Computed values

[ωB97M-V/C-PCM//B3LYP-D4] H3PO4-induced splitting of Hf(OH)3-OHf(OH)3 (HfO2 model cluster) at its Hf–O bond under aqueous conditions, 1 further explicit water, etchant at 1 M, pathway in which the metal is attacked first by the new group (remark: this method missed its lab check; in ωB97M-V/SMD it lies below a neighboring minimum, so is no barrier from that side; includes the metal's uptake of water; the metal may hold too few waters; forms with a further bridge, which can be much lower, were left out): relative Gibbs energy of TS1 (Hf-O formation, 25 °C, separated reactants taken as zero) = -60.3 kJ/mol
[PBE0-D3(BJ)/SMD//B3LYP-D4] SiH(OSiH3)(SiH3)-SiH3 as a cluster model of native oxide on Si, Si-Si bond oxidized by H2O2(aq) with NH3(aq), +3 explicit H2O, [preassociated etchant] = 1 M, stepwise oxidation (remark: this method missed its lab check; in ωB97M-V/SMD it lies below a neighboring minimum, so is no barrier from that side): ΔG‡(TS1) vs. separated reactants (Si–O formation + H transfer, 25 °C) = 34.7 kJ/mol
[PBE0-D3(BJ)/SMD//B3LYP-D4] the aqueous cleavage of the Si-Br bond of Si(SiH3)3-Br (a cluster model of silicon after a halogen's etch) by acid hydrolysis with H3O⁺, 4 further explicit waters, etchant at 1 mol/L, associative path (remark: this method missed its lab check; no saddle was found, so a constrained structure stands in for it; probably too high, as the hydronium must stay beside the bond): relative Gibbs energy of TS1 (Si-O formation, 25 °C, separated reactants taken as zero) = 51.2 kJ/mol
[ωB97M-V/C-PCM//B3LYP-D4] Si-H bond cleavage in Si(SiH3)3-H (Si cluster model) by aqueous HF, explicit solvation by 6 further H2O, 1 mol dm⁻³ etchant, by an associative mechanism (remark: this method missed its lab check; in ωB97M-V/SMD it lies below a neighboring minimum, so is no barrier from that side): first transition-state Gibbs energy referenced to infinitely separated reactants (silicon–fluorine bond formation and 2 hydrogen transfers, 25 °C) = 85.7 kJ/mol
[LC-ωPBE-D3(BJ)/SMD//B3LYP-D4] the aqueous cleavage of the Si-F bond of Si(SiH3)3-F (a cluster model of silicon after a halogen's etch) by water, 6 further explicit waters, in pure water, associative path (remark: this method missed its lab check; in ωB97M-V/SMD it lies below a neighboring minimum, so is no barrier from that side): ΔG‡(TS1) vs. separated reactants (Si–O formation + H transfer, 25 °C) = 46.9 kJ/mol
[LC-ωPBE-D3(BJ)/SMD//B3LYP-D4] OH⁻-induced splitting of Si(OSiH3)2F-OSiH3 (SiO2 model cluster) at its Si–O bond under aqueous conditions, explicit solvation by 3 further H2O, 1 mol dm⁻³ etchant, by an associative mechanism (remark: this method missed its lab check; no saddle was found, so a constrained structure stands in for it): relative Gibbs energy of TS1 (Si-O formation, 25 °C, separated reactants taken as zero) = 44.7 kJ/mol
[ωB97M-V/SMD//B3LYP-D4] oxidation by aqueous peracetic acid (PAA) of the Si-H bond in silicon modeled as a SiH(SiH3)(OH)-H cluster, microsolvated by 3 additional H2O, c(etchant) = 1 mol/L, oxidation in multiple steps (remark: this method missed its lab check; in ωB97M-V/SMD it lies below a neighboring minimum, so is no barrier from that side): first transition-state Gibbs energy referenced to infinitely separated reactants (silicon–oxygen bond formation and 2 hydrogen transfers, 25 °C) = 67.2 kJ/mol
[ωB97M-V/C-PCM//B3LYP-D4] Ge(OH)3-OSiH3 + H2O (aqueous Ge–O cleavage, SiGe oxide cluster model), 1 further explicit water, in pure water, associative path (remark: this method missed its lab check; in ωB97M-V/SMD it lies below a neighboring minimum, so is no barrier from that side): relative Gibbs energy of TS1 (Ge-O formation, 25 °C, separated reactants taken as zero) = 22.1 kJ/mol
[r2SCAN-D4/SMD//B3LYP-D4] aqueous cleavage of the Si-O bond in SiH3-OH by H2O with help from H3PO4, explicit solvation by 3 further H2O, 1 mol dm⁻³ etchant, by an associative mechanism (remark: this method missed its lab check; in ωB97M-V/SMD it lies below a neighboring minimum, so is no barrier from that side): ΔG‡(TS1) vs. separated reactants (Si–O formation + H transfer, 25 °C) = 45.4 kJ/mol, relative Gibbs energy of TS2 (Si-O cleavage and H transfer, 25 °C, separated reactants = 0) = 46.1 kJ/mol
[PBE0-D3(BJ)/SMD//B3LYP-D4] HCl-induced splitting of Ti(OH)F2-OTi(OH)3 (TiO2 model cluster) at its Ti–O bond under aqueous conditions, reactants plus 3 explicit H2O, preformed etchant complex conc. 1 M, incoming group attaches to the metal first (remark: this method missed its lab check; the vibrations don't confirm a saddle; includes the metal's uptake of water; the metal may hold too few waters; forms with a further bridge, which can be much lower, were left out): relative Gibbs energy of TS1 (Ti-Cl formation, 25 °C, separated reactants taken as zero) = 21.0 kJ/mol
[ωB97M-V/SMD//B3LYP-D4] HF-induced splitting of SiF3-OSiH3 (SiO2 model cluster) at its Si–O bond under aqueous conditions, explicit solvation by 4 further H2O, 1 mol dm⁻³ etchant, by an associative mechanism (remark: this method missed its lab check; no saddle was found, so a constrained structure stands in for it): ΔG‡(TS1) vs. separated reactants (Si–F formation + H transfer, 25 °C) = 25.5 kJ/mol
[ωB97M-V/SMD//B3LYP-D4] aqueous Ge–N bond cleavage by H2O2 (O–O bond intact) in the GeF3-NH2 cluster model of an oxidized germanium nitride surface, explicit solvation by 3 further H2O, 1 mol dm⁻³ etchant, by an associative mechanism (remark: this method missed its lab check; no saddle was found, so a constrained structure stands in for it): relative Gibbs energy of TS1 (Ge-O formation, 25 °C, separated reactants taken as zero) = 32.4 kJ/mol